Ge2N2O (Cmc2_1) / HSE06+BSE / refractive index at 589 nm with excitons 2.061; vs observed: Ge2N2O (phase not stated): refractive index 1.8 (film, GeO2 layer nitrided by long ammonia anneal)